DFT (PBEsol) predicts that the band of the symmetric B-H stretch of BH2 bonded to Si (one mode per cell) at the reacting site after the step BH3(g) → BH2* + H* (at two bonded surface atoms (bare Si and bare Si)) on Si(110) surface with all other sites capped by H (1.3 nm² cell) (remark: the product may have lower forms) has a mean bond length ⟨r⟩ of the stretching bonds of 1.206 Å.
DFT (PBEsol) gives the band of the antisymmetric Si-O stretch of O bonded to two Si (one mode per cell) at the reacting site before the step O-H* + O-SiCl3* → (O)2SiCl2* + HCl (earlier: SiCl4 binds at O-H and loses Cl as HCl) on a-SiO2 terminated by OH at an areal density of 4.1 nm⁻² (1.5 nm² cell) (remark: one small patch, and a learned potential made the glass) a mean bond length ⟨r⟩ of the stretching bonds of 1.638 Å.
DFT (PBEsol) gives the band of the C-C stretch of CH bonded to two C (the 2nd highest in wavenumber of 3 such; one mode per cell) at the reacting site after the step OH* + aniline → NHPh* + H2O on hydroxylated m-HfO2(-111) with 2.3 terminal and 2.3 bridging OH groups per nm² (1.3 nm² cell) (remark: the product may have lower forms) a mean bond length ⟨r⟩ of the stretching bonds of 1.400 Å.
rev-vdW-DF2 predicts that the band of the Ga-O stretch of OH bonded to Ga (mixed with the antisymmetric Ga-O stretch of OH bonded to two Ga; the 2nd highest in wavenumber of 3 such; 2 modes per cell) on hydroxylated β-Ga2O3(010), with 5.8 terminal OH and 5.8 bridging OH per nm² (1.4 nm² cell) has a mean bond length ⟨r⟩ of the stretching bonds of 1.888 Å.
r2SCAN+rVV10 gives the band of the C-H stretch of CH3 bonded to N (the 2nd highest in wavenumber of 4 such; one mode per cell) at the reacting site after the step N-H* + Hf(NEtMe)4 → N-Hf(NEtMe)3* + HNEtMe on β-Si3N4(0001) with 6.0 NH2/nm² and 6.0 NH/nm² (1.5 nm² cell) (remark: the product may have lower forms) a mean bond length ⟨r⟩ of the stretching bonds of 1.094 Å and a Cartesian harmonic force constant k coupling the two atoms along their bond of 29.2 eV/Å².
rev-vdW-DF2 predicts that the band of the S-C stretch of CH2 bonded to C and S (mixed with the skeletal bend at Ru bonded to 9 Ru and S; one mode per cell) at the reacting site after the step EtSH → SEt* + H* (EtSH dissociates at a bond to H) on bare Ru(0001) surface (1.0 nm² cell) (remark: the product may have lower forms) has a mean bond length ⟨r⟩ of the stretching bonds of 1.853 Å.
rev-vdW-DF2 gives the band of the Mo-F stretch of F bonded to Mo (mixed with the bend of OH bonded to two Al; the higher in wavenumber of 2 such; one mode per cell) at the reacting site after the step O-H* + MoF6 → O-MoF5* + HF on hydroxylated α-Al2O3(0001) surface with 15.3 bridging OH groups per nm² (1.4 nm² cell) (remark: the product may have lower forms) a mean bond length ⟨r⟩ of the stretching bonds of 1.881 Å.
DFT (PBEsol) gives the band of the symmetric Mo-F stretch of F bonded to three Mo (one mode per cell) at the reacting site before the step F* + H* → HF (earlier: HF dissociates at a bond to H) on bare Mo(110) surface (1.1 nm² cell) a mean bond length ⟨r⟩ of the stretching bonds of 2.208 Å.